Task: estimate the DFT-r2SCAN result for a substitutional Tc dopant (Tc_C) in C [Fd-3m] (in its lowest form at each charge).
Answer: isotropic elastic dipole in charge state -1 with the Fermi level at the VBM (positive for lattice expansion) 38.2 eV

Q: What does DFT-PBEsol give for a substitutional Ir dopant (Ir_Ag) in face-centered cubic Ag (remark: this method missed its lab check)?
A: The one third of the trace of the isotropic elastic dipole tensor, Tr(P)/3 (positive if the defect expands the lattice) is -2.7 eV.

Q: What does RPBE give for Ir incorporated on the Ti sublattice (Ir_Ti) in rock-salt CTi (remark: not checked against measurements)?
A: The one third of the trace of the isotropic elastic dipole tensor, Tr(P)/3 (positive if the defect expands the lattice) is -0.8 eV.

Task: estimate the DFT-PBEsol result for Al in an interstitial position (Al_i) in 3C-CSi [F-43m] (in the lowest form on its migration path) (remark: not checked against measurements).
Answer: isotropic elastic dipole in charge state +3 with the Fermi level at the VBM (positive for lattice expansion) 16.2 eV

Q: What does RPBE give for O in an interstitial position (O_i) in rock-salt NTi (in the lowest form on its migration path) (remark: not checked against measurements)?
A: The one third of the trace of the isotropic elastic dipole tensor, Tr(P)/3 (positive if the defect expands the lattice) is 20.3 eV.

Task: estimate the DFT-HSE06 result for La incorporated on the Ca sublattice (La_Ca) in CaF2 [Fm-3m] (in its lowest form at each charge) (remark: not checked against measurements).
Answer: isotropic elastic dipole in charge state +1 with the Fermi level at the VBM (positive for lattice expansion) 5.2 eV

Q: What does RPBE give for a substitutional Ni dopant (Ni_Pt) in fcc Pt (remark: the same calculation in PBEsol missed its lab check)?
A: The one third of the trace of the isotropic elastic dipole tensor, Tr(P)/3 (positive if the defect expands the lattice) is -5.4 eV.

Task: estimate the DD-r²SCAN result for Pd in an interstitial position (Pd_i) in Si-I (in its lowest form at each charge).
Answer: isotropic elastic dipole in charge state 0 (positive for lattice expansion) 4.8 eV

Task: estimate the DFT-PBEsol result for In on Si's site in NiSi2 [Fm-3m] (remark: not checked against measurements).
Answer: one third of the trace of the isotropic elastic dipole tensor, Tr(P)/3 (positive if the defect expands the lattice) 8.4 eV

Q: What does DFT-PBEsol give for interstitial K in zinc-blende SiGe [F-43m] (an ordered alloy, in the lowest form on its migration path) (remark: a rival form or path lies close; not checked against measurements)?
A: The isotropic elastic dipole in charge state +1 with the Fermi level at the VBM (positive for lattice expansion) is 14.3 eV.

Task: estimate the DFT-r2SCAN result for a substitutional Cu dopant (Cu_Al) in fcc Al (remark: the same calculation in PBEsol missed its lab check).
Answer: one third of the trace of the isotropic elastic dipole tensor, Tr(P)/3 (positive if the defect expands the lattice) -3.1 eV

Task: estimate the DFT-r2SCAN result for Pd on Ta's site in Ta [Im-3m] (remark: the same calculation in PBEsol missed its lab check).
Answer: one third of the trace of the isotropic elastic dipole tensor, Tr(P)/3 (positive if the defect expands the lattice) -5.0 eV

Q: What does DFT-r2SCAN give for Sn incorporated on the Zr sublattice (Sn_Zr) in cubic NZr (remark: not checked against measurements)?
A: The one third of the trace of the isotropic elastic dipole tensor, Tr(P)/3 (positive if the defect expands the lattice) is 4.3 eV.

Task: estimate the DFT-PBEsol result for a substitutional Ru dopant (Ru_Rh) in face-centered cubic Rh (remark: this method missed its lab check).
Answer: one third of the trace of the isotropic elastic dipole tensor, Tr(P)/3 (positive if the defect expands the lattice) -0.4 eV

Q: What does DFT-PBEsol give for a Co vacancy (V_Co) in fcc Co (in the lowest form on its migration path) (remark: the same calculation in RPBE missed its lab check)?
A: The one third of the trace of the isotropic elastic dipole tensor, Tr(P)/3 (positive if the defect expands the lattice) is -5.1 eV.

Q: What does RPBE give for Ga on Cu's site in Cu [Fm-3m] (remark: the same calculation in PBEsol missed its lab check)?
A: The one third of the trace of the isotropic elastic dipole tensor, Tr(P)/3 (positive if the defect expands the lattice) is 2.4 eV.